Within r²SCAN+rVV10 with HSE06 band edges, the Mo(110)/X1 oxyorthosilicate-type La2SiO5(−101) interface is found to have a Schottky barrier height for electrons of 2.17 eV.
a film of TaC(100) [Fm-3m] on SiC(110) [F-43m] was studied in r²SCAN+rVV10 (remark: this method failed a lab check: work of separation), where its interface separation energy equals 2.11 J m⁻².
Within r²SCAN+rVV10, a film of BaSe(100) [Fm-3m] on Rb2TeCl6(100) [Fm-3m] is found to have an interface separation energy of 0.187 J m⁻², a shortest film–substrate distance of 3.52 Å and an interfacial dipole shift of 0.395 eV.
Within r²SCAN+rVV10, the Al(111)/rock salt-type LiCl(001) interface is found to have an interfacial separation of 3.52 Å.
a film of PbTiO3(210) [P4mm] on Li3TaO4(001) [C2/c] was studied in r²SCAN+rVV10, where its interface separation energy equals 1.51 J m⁻², its shortest film–substrate distance equals 1.86 Å and its interfacial dipole shift equals -0.0482 eV.
Within r²SCAN+rVV10 with HSE06 band edges, 1L-SnSe/Ta2Se (remark: this method failed a lab check: a barrier's change between two contacts, against spectra) is found to have a Schottky barrier height for electrons of 0.622 eV and a Schottky barrier height for holes of 0.923 eV.
Within r²SCAN+rVV10, a film of NdS(100) [Fm-3m] on NaYS2(10-14) [R-3m] is found to have a shortest film–substrate distance of 2.75 Å and an interfacial dipole shift of -0.304 eV.
Within r²SCAN+rVV10 with HSE06 band edges, Cu3NbS4(100) [P-43m] on a Ba3W2O9(11-23) [R-3c] substrate, fit 2 is found to have a valence-band edge of Cu3NbS4 above that of Ba3W2O9 of 2.48 eV and a conduction-band edge of Cu3NbS4 above that of Ba3W2O9 of 0.134 eV.
Within DFT-r2SCAN, the NiRh/a-HfO2 interface (remark: a learned potential made the glass) is found to have a work function of the metal surface exposed by separating the interface of 4.46 eV and an unrelaxed interfacial separation energy per unit area of 2.00 J m⁻².
Within r²SCAN+rVV10 with HSE06 band edges, InPS4(100) [I-4] on a CaAl4O7(100) [C2/c] substrate is found to have a valence-band edge of InPS4 above that of CaAl4O7 of 0.883 eV and a conduction-band edge of InPS4 above that of CaAl4O7 of -1.53 eV.
Within HSE06 + SOC, the InP1−xSbx (x = 0.125)/HgxZn1−xSe (x = 0.375) interface (substrate: InP(110)) is found to have a valence-band edge of InP0.875Sb0.125 above that of Hg0.375Zn0.625Se of 0.448 eV, a calculated energy gap of InP0.875Sb0.125 of 0.959 eV and a calculated energy gap of Hg0.375Zn0.625Se of 1.08 eV.
Within r²SCAN+rVV10 with HSE06 band edges, MgBr2(0001) [P-3m1] on a ZnO(0001)A [P6_3mc] substrate is found to have a valence-band edge of MgBr2 above that of ZnO of 0.579 eV and a conduction-band edge of MgBr2 above that of ZnO of 3.52 eV.
P6/mmm YSi2(10-10) on P63/mmc MoSe2(0001) was studied in r²SCAN+rVV10 (remark: this method failed a lab check: work of separation), where its interface separation energy equals 0.346 J m⁻².
Within r²SCAN with HSE06 band edges, a GdSi/AlAs(110) Schottky junction (remark: this method failed a lab check: a barrier's change between two contacts on one III–V crystal; this method failed a lab check: a barrier's change between two nitrides or other such compounds on Si or Ge; 4f levels left out) is found to have a Schottky barrier height for electrons of 1.22 eV and a Schottky barrier height for holes of 0.770 eV.
Within r²SCAN+rVV10, P-62m TaN(10-10) on P3121 AlAsO4(0001) is found to have a shortest film–substrate distance of 1.87 Å and an interfacial dipole shift of -0.943 eV.
the Cu(001)/TiO2(001) (anatase type) interface was studied in r²SCAN+rVV10, where its interfacial separation equals 1.78 Å.
a Pd2Si(10-10) [P-62m] contact to ZnSe(110) [F-43m] was studied in r²SCAN+rVV10 with HSE06 band edges (remark: this method failed a lab check: a barrier's change between two metals on one substrate), where its Schottky barrier height for electrons equals 0.928 eV and its Schottky barrier height for holes equals 1.41 eV.
Within r²SCAN+rVV10, a film of Sn(101) [I4_1/amd] on TaAs2(10-1) [C2/m] is found to have an interface separation energy of 1.05 J m⁻², a shortest film–substrate distance of 2.70 Å and a ΔΦ (Sn relative to TaAs2) of -0.978 eV.
Within r²SCAN+rVV10 with HSE06 band edges, SrIn2P2(10-12) [P6_3/mmc] on a KMgF3(100) [Pm-3m] substrate is found to have a valence-band edge of SrIn2P2 above that of KMgF3 of 7.06 eV and a conduction-band edge of SrIn2P2 above that of KMgF3 of -1.74 eV.
Within r²SCAN+rVV10, a film of NiB(010) [Cmcm] on W(110) [Im-3m] is found to have an interface separation energy of 4.57 J m⁻², a shortest film–substrate distance of 2.22 Å and a ΔΦ (NiB relative to W) of 0.184 eV.
InSe(0001) [P6_3/mmc] on a BeTe(110) [F-43m] substrate, fit 3 was studied in r²SCAN+rVV10 with HSE06 band edges, where its valence-band edge of InSe above that of BeTe equals -0.170 eV and its conduction-band edge of InSe above that of BeTe equals -1.43 eV.
a film of HfN(100) [Fm-3m] on Cu(100) [Fm-3m] was studied in r²SCAN+rVV10, where its interface separation energy equals 2.44 J m⁻², its shortest film–substrate distance equals 2.32 Å and its ΔΦ (HfN relative to Cu) equals -2.48 eV.
Within r²SCAN+rVV10, a film of PtTe(0001) [R-3m] on Cu(111) [Fm-3m], fit 2 is found to have an interface separation energy of 1.44 J m⁻², a shortest film–substrate distance of 2.51 Å and a ΔΦ (PtTe relative to Cu) of -0.269 eV.
Within DFT-r2SCAN, La2MgNi16 [R3m] is found to have an interfacial work of adhesion to the α-alumina (0001) surface, computed with r2SCAN of 1.80 J m⁻² and a W_adh/(2γ_film) on a sapphire(0001) substrate calculated with r²SCAN of 0.49.
a film of Cs2PbCl6(110) [Fm-3m] on AgLaOS(102) [P4/nmm] was studied in r²SCAN+rVV10, where its interface separation energy equals 0.710 J m⁻², its shortest film–substrate distance equals 2.42 Å and its interfacial dipole shift equals 1.37 eV.
a film of ScSi(111) [Cmcm] on Sc2O3(110) [Ia-3] was studied in r²SCAN+rVV10 (remark: this method failed a lab check: work of separation), where its interface separation energy equals 1.30 J m⁻².
an Ag(100) [Fm-3m] contact to PbS(100) [Fm-3m] was studied in r²SCAN+rVV10 with HSE06 band edges (remark: this method failed a lab check: a barrier's change between two metals on one substrate), where its Schottky barrier height for holes equals 0.590 eV.
Within r²SCAN+rVV10 with HSE06 band edges, a PdCu3(100) [Pm-3m] contact to LaCuO2(01-12) [R-3m] (remark: this method failed a lab check: a barrier's change between two metals on one substrate) is found to have a Schottky barrier height for electrons of 1.64 eV and a Schottky barrier height for holes of 2.18 eV.
Within DFT-r2SCAN, a CoSi2/AlGaSb2(001) Schottky junction is found to have an interfacial energy of 1.53 J m⁻².
Within r²SCAN+rVV10 with HSE06 band edges, the Ag(111)/scheelite-type LiYF4(112) interface is found to have a Schottky barrier height for electrons of 4.13 eV.
Pm-3m SrTl(100) on C2/m Sc2Si2O7(110) was studied in r²SCAN+rVV10 (remark: this method failed a lab check: work of separation), where its interface separation energy equals 0.746 J m⁻².
Within r²SCAN+rVV10 with HSE06 band edges, a bilayer with PtTeSe on top of MoxW1−xTe2 (x = 0.75) (remark: this method failed a lab check: barrier for holes) is found to have a valence-band edge of Mo0.75W0.25Te2 above that of PtTeSe of 0.397 eV.